First-principles data

## bare Al(111), band of the antisymmetric Si-C stretch of CH3 bonded to Si (mixed with the rock of CH3 bonded to Si; 2 modes per cell) at the reacting site before the step SiMe3* → SiMe2* + Me* (earlier: SiMe3(NMe2) dissociates at its bond to NMe2), 1.1 nm² cell
rev-vdW-DF2 results
remark: not checked against measurements
IR intensity per cell with the field normal to the surface: 1.2 km/mol

## hexagonal VN (P-6m2, #187), vacancy-mediated Si diffusion, substituting for N, as a complex with a vacant N site
PBEsol on r²SCAN geometries results
remark: the same calculation in r2SCAN missed its lab check; a structure wasn't relaxed in its final electronic state; an upper bound
Q at fixed vacancy concentration: 3.12 eV

## amorphous SiO2 with an OH coverage of 4.1 nm⁻², etch step (*O)2SiF2 + HF(g) + NH3(g) → (*O)SiF3 + *OH + NH3(g) (HF breaking the Si-O back bond, with NH3 as the proton's relay; once the site has reacted with 1 HF), initial bond lengths at one Si site: Si–F 1.57 and 1.57 Å, Si–O 1.61 and 1.61 Å, cell area 1.45 nm²
ωB97M-V//r²SCAN+rVV10 results
remark: not checked against measurements; a better way to the gas may need less; one patch of a glass that a learned potential made; one site of one small amorphous model; the surface is metastable, as it has a lower form
product desorption energy: 0.68 eV

## Si(111) with an on-top H monolayer (one per top Si) plus an additional 2.6 HCl per nm², recoil ejection of Cl from the surface, kick along the outward normal to the Cl atom, which has 1 Cl-Si bond to the surface and is outermost, 1.15 nm² cell at 0 K, one trajectory after a recoil of 3.997 eV, the departing fragment being the kicked atoms with any ligands that hung on them, less any that have broken away
r²SCAN molecular dynamics results
Δz of the departing fragment at 12.9 fs: 0.59 Å
Δz of the departing fragment at 23.67 fs: 1.02 Å
Δz of the departing fragment at 39.07 fs: 1.52 Å
Δz of the departing fragment at 65.47 fs: 2.02 Å
Δz of the departing fragment at 98.47 fs: 2.50 Å
Δz of the departing fragment at 212.87 fs: 3.01 Å

## bond-breaking step SiH(CH3)3* → Si(CH3)3* + H* on fluorine-precovered molybdenum (110), 10.7 F nm⁻², surface cell area 1.12 nm²
optB88-vdW//rev-vdW-DF2 results
remark: the same calculation in rev-vdW-DF2 missed its lab check on clean surfaces' barriers; the layer has a lower arrangement that the search missed; the layer rearranges into a higher form than its reference, and a lower one may exist; the clean surface's value is doubtful; it binds differently on the clean surface
transition-state energy relative to that on the clean surface, both referenced to the gas phase: -0.72 eV

## Al(CH3)3Cl* dissociation to Al(CH3)3* + Cl* at the (111) surface of nickel
rev-vdW-DF2 results
remark: this method missed its lab check; a bond is so stretched that an adsorbate may be little more than its pieces; further bonds break past the saddle
activation energy (E_a) relative to the adsorbed reactant state: 0.15 eV

## Mo(110)/monoclinic HfO2(010)/Mo(110) with an excess of 5.6 O atoms nm⁻², Hf atom (bonded to 1 N at 2.03 Å and 5 O at 2.11 to 2.21 Å; bonded to the added N; 3.2 Å into the monoclinic HfO2(010) from the electrode's outer plane) at N on O's site (4.5 Å into the monoclinic HfO2(010) from the electrode's outer plane) in a stack
PBEsol ΔSCF on r²SCAN geometries results
remark: atoms' shifts narrowly missed their lab check; one small model of the interface; without the defect, a final state screened by an electron from the metal, up to 1 eV under the poorly screened one; the frozen core made Hf's shifts 21% too large in test molecules
Hf 4f BE shift vs. the same atom without the defect: -0.47 eV
initial-state Hf 4f binding energy shift relative to the same atom in the defect-free structure: -0.61 eV
final-state component of the Hf 4f CLS vs. the same atom in the defect-free cell: 0.14 eV

## bare Pd(111) slab, C atom (bonded to O and 2 C, and to Pd of the surface; C-O 1.33 Å, C-C 1.47 to 1.53 Å, C-surface Pd 2.12 Å) of intact adsorbed hexafluoroacetylacetone (enol), surface coverage 0.95 nm⁻²
RPBE ΔSCF on r²SCAN+rVV10 geometries results
remark: its lab check passed, but had no case like this
BE(C 1s) relative to the Fermi edge with single-line experimental calibration: 285.58 eV

## m-HfO2, nearest-neighbor N_O–Sn_Hf pair, charge +2, spin 1/2, on the O site with 3 Hf at a mean 2.08 Å, about C1 symmetry, nucleus: O with 1 N at 1.39 Å and 3 Hf at 2.25 to 2.28 Å, 1.39 Å from the atom with the most spin
HSE results
¹⁷O principal hyperfine coupling constant (smallest in magnitude): 6.62 MHz
¹⁷O A-tensor eigenvalue of intermediate magnitude: 10.4 MHz
¹⁷O A-tensor eigenvalue of largest magnitude: -55.2 MHz
core-polarization contribution to the ¹⁷O isotropic hyperfine coupling constant: 15.2 MHz

## Si2N2O (Cmc21), C on N's site next to P on Si's site, charge -1, spin 1/2, about C1 symmetry, nucleus: C with 1 P at 1.71 Å and 2 Si at 1.77 Å, part of the defect, 1.71 Å from the atom with the most spin
r²SCAN on HSE06 geometries results
remark: this charge is never the stable one
∫(ρ↑ − ρ↓) dV over the atom's Voronoi cell: 0.013 electrons

## HfZrO4 (Pc, #7), nearest-neighbor Si_Hf–O_i pair, polar orthorhombic phase, Hf and Zr in alternate (001) planes, charge +1, spin 1/2, about C1 symmetry, nucleus: O with 2 Zr at 2.11 to 2.29 Å and 2 Hf at 2.16 to 2.27 Å, 3.51 Å from the atom with the most spin
DD-PBE0 on HSE06 geometries results
remark: this charge is never the stable one
isotropic hyperfine interaction with the oxygen-17 nucleus: -6.96 MHz
A_dip(¹⁷O) (A∥ = A_iso + 2A_dip): -4.80 MHz
e²qQ/h for ¹⁷O: -1.44 MHz
∫(ρ↑ − ρ↓) dV over the atom's Voronoi cell: 0.027 electrons

## RhCl(CO)2* dissociation to RhCl(CO)* + CO* on CO-precovered Rh(211) (7.5 CO nm⁻²), surface cell area 1.07 nm²
harmonic transition-state theory on r²SCAN+rVV10//rev-vdW-DF2 results
remark: the same calculation in rev-vdW-DF2 missed its lab check on clean surfaces' barriers; the saddle has no imaginary mode on a rigid slab; any barrier to entering the layer is left out; the saddle is mainly another motion than the bond's breaking; the slab's lower magnetic state isn't used; may be too fast, as any rise to the separated fragments isn't counted
log10 of the reactive sticking coefficient at 300 °C, neglecting site blocking by the layer: 0.0